Computed values

NpPa$_{2}$Na$_{3}$Te$_{6}$ (C2/m, No. 12) / r2SCAN+rVV10 / DOS at E$_{F}$ with SOC: 0.37 per eV per atom
Sn$_{2}$AuLi$_{2}$ (I4$_{1}$/amd, No. 141) / r2SCAN / DOS at E$_{F}$ with SOC: 0.27 per eV per atom
W2Co3Rh3 (P-6m2) / r2SCAN / DOS at E$_{F}$ with SOC: 0.57 per eV per atom / atomization energy per atom with SOC: 5.66 eV per atom
Nb$_{4}$Ti$_{2}$C$_{3}$Sb$_{3}$ (C2/c, No. 15) / r2SCAN / DOS at E$_{F}$ with SOC: 0.32 per eV per atom
Ga$_{3}$Ta$_{5}$ (I4/mcm, No. 140) / r2SCAN / DOS at E$_{F}$ with SOC: 0.54 per eV per atom
MnHgCu$_{2}$S$_{4}$ (I-42m, No. 121) / r2SCAN / DOS at E$_{F}$ with SOC: 0.36 per eV per atom
Pd$_{2}$Lu$_{7}$Te$_{2}$ (Imm2, No. 44) / r2SCAN / DOS at E$_{F}$ with SOC: 0.76 per eV per atom
Ti3FePt12 (P4/mmm) / r2SCAN / DOS at E$_{F}$ with SOC: 0.33 per eV per atom / atomization energy per atom with SOC: 5.78 eV per atom
Ga$_{2}$Pt$_{4}$MgY (R-3m, No. 166) / r2SCAN / DOS at E$_{F}$ with SOC: 0.45 per eV per atom
SnPd$_{3}$Sr$_{2}$Ge$_{4}$ (P-4m2, No. 115) / r2SCAN / DOS at E$_{F}$ with SOC: 0.34 per eV per atom
Ga$_{2}$AuRhSr (P4/nmm, No. 129) / r2SCAN / DOS at E$_{F}$ with SOC: 0.43 per eV per atom
Cu$_{6}$PtPd (P4/mmm, No. 123) / r2SCAN / DOS at E$_{F}$ with SOC: 0.40 per eV per atom
YAu2Ga2 (I4/mmm) / r2SCAN / DOS at E$_{F}$ with SOC: 0.41 per eV per atom
Sc$_{3}$Sb$_{2}$ (Pnma, No. 62) / r2SCAN / DOS at E$_{F}$ with SOC: 0.68 per eV per atom
SnPtPdMg (F-43m, No. 216) / r2SCAN / DOS at E$_{F}$ with SOC: 0.34 per eV per atom
PtScAs (F-43m, No. 216) / r2SCAN / DOS at E$_{F}$ with SOC: 0.00 per eV per atom
Pd6AgAu5 (Cmmm) / r2SCAN / DOS at E$_{F}$ with SOC: 0.60 per eV per atom
Al$_{3}$Au$_{2}$IrZrHf$_{2}$ (Amm2, No. 38) / r2SCAN / DOS at E$_{F}$ with SOC: 0.45 per eV per atom
ZnIrRhBa (R3m, No. 160) / r2SCAN / DOS at E$_{F}$ with SOC: 0.77 per eV per atom
Al$_{2}$Ir$_{3}$Zr (P4/mmm, No. 123) / r2SCAN / DOS at E$_{F}$ with SOC: 0.29 per eV per atom / atomization energy per atom with SOC: 6.32 eV per atom
Pt$_{3}$Y$_{8}$AsTe$_{4}$ (R-3m, No. 166) / r2SCAN+rVV10 / DOS at E$_{F}$ with SOC: 0.59 per eV per atom
Sn$_{2}$Co$_{2}$Th (P4/nmm, No. 129) / r2SCAN / DOS at E$_{F}$ with SOC: 0.57 per eV per atom
Zn$_{2}$Au$_{4}$Ca$_{2}$Ba$_{3}$ (P-3m1, No. 164) / r2SCAN / DOS at E$_{F}$ with SOC: 0.50 per eV per atom
ZnPtMg$_{6}$ (I4/mmm, No. 139) / r2SCAN / DOS at E$_{F}$ with SOC: 0.29 per eV per atom / atomization energy per atom with SOC: 2.38 eV per atom